Simulation summary

At the r²SCAN+rVV10 level, the reaction MeSO3H → O3SMe* + H* (by O-H scission, opening one of the surface's Si-O bonds; MeSO3H = methanesulfonic acid) on amorphous SiO2 with 4.1 OH per nm² (1.45 nm² cell) (remark: one patch of a glass that a learned potential made; the slab has a lower form) shows a Bader charge of the reacting Si atom at the transition state of 3.34 e and a Bader charge of the reacting H atom at the transition state of 0.65 e.